DFT results

BaGaP2O8 (C2/m), P-site Ge, substituted fraction x = 1/6 by DFT (PBEsol) → average DOS within approximately ±0.4 eV of the Fermi level 0.755 states/eV per atom
YIr2GaSi (P4/nmm), Y-site Sc, substituted fraction x = 1/8 by PET-MAD-S 1.6 (machine-learned potential) → substitution energy E_sub 0.59 eV
Mg3La3Ir2Au (P-62m) by HISS → calculated band gap 0.00 eV
AuBe5-type UNi5 by hybrid DFT (HSE06) → calculated band gap 0.00 eV
CoPt3CuNi3 (C2) by MACE-MPA-0 (machine-learned potential) → arithmetic mean of the Voigt and Reuss shear moduli 81.07 GPa, Young's modulus E in the Hill approximation 215.4 GPa, largest normal-mode wavenumber at the simulation cell's Brillouin-zone center 245.1 cm^-1, mixing energy relative to CoPt3Ni4 and CoPt3Cu4 in the Imm2 structure 5.221 meV per atom, VRH Poisson's ratio 0.329, isotropic aggregate VP 4.741 km/s
Ti2Co4Al3 (P-3m1), Al-site Si (14-fold site), substituted fraction x = 1/12 by hybrid DFT (HSE06) (remark: doubtful) → substitution energy E_sub 0.09 eV
Hf2Fe3Sn (P63/mmc), neutral Hf vacancy, periodic cell with 36 atoms by WC → average DOS within approximately ±0.4 eV of the Fermi level 0.730 states/eV per atom, spin polarisation in the vicinity of the Fermi level -12.76 %, maximum spin magnetic moment on a single atom 1.768 μ_B
Zr3Au2In (P4/mmm), neutral In vacancy, periodic cell with 24 atoms by hybrid DFT (HSE06) → average DOS within approximately ±0.4 eV of the Fermi level 0.815 states/eV per atom